Simulation summary

DFT-r2SCAN predicts that the (010) facet of Ca3MgTe4 (Cmmm) has a surface energy of 0.33 J/m².
DFT-r2SCAN gives the (011) facet of Y2Mo3Si4 (P21/c) a surface energy of 1.95 J/m².
DFT-r2SCAN gives the (02-27) facet of Ba3Lu4O9 (R3) a surface energy of 1.08 J/m².
DFT-r2SCAN predicts that the (11-3) facet of Hf7TiO16 (P-1) has a surface energy of 1.21 J/m².